DFT results

formula, system, functional, remark, net Bader charge of the reacting Rh atom at the TS [e], net Bader charge of the reacting C atom at the TS [e], net Bader charge of the reacting S atom at the TS [e]
clean Rh(111) surface, "reaction C4H9S* → C4H9* + S* at a full inhibitor layer of butanethiol (bound by BuSH → C4H9S* + ½ H2; 7.0 per nm²), 0.99 nm² cell", r²SCAN+rVV10, r2SCAN+rVV10's magnetism here may be an artefact, 0.13, -0.14, -0.18